DFT results

We ran r2SCAN+rVV10 on a slab of Pca2_1 Hf0.5Zr0.5O2(111) in contact on both sides with the (111) surface of short-circuited platinum electrodes (6 cation planes thick, ordered alloy, fcc Pt strained to fit the film, abrupt single-domain model, polarization counted from cubic fluorite, with La in place of all the outermost cations and 1/2 O removed for each outermost cation at its top interface, polarized away from the top interface, at the interface that the polarization points away from) (remark: not checked against measurements; the film reconstructed here) and found that its areal number density of film O to electrode Pt contacts is 6.6 per nm², its minimum O(film)–Pt(electrode) interatomic distance d_min is 2.02 Å, its average length of interfacial contacts between O atoms of the film and Pt atoms of the electrode is 2.06 Å, its areal number density of film La to electrode Pt contacts is 35.3 per nm², its minimum La(film)–Pt(electrode) interatomic distance d_min is 3.04 Å and its average length of interfacial contacts between La atoms of the film and Pt atoms of the electrode is 3.68 Å.